r2SCAN meta-GGA run on RhPt3Zn4 [P4/mmm, tetragonal] finished: absorption of a small sphere in water (400 to 700 nm) = 18 μm²/μm³, absorption of a small sphere in water (700 to 1350 nm) = 5.6 μm²/μm³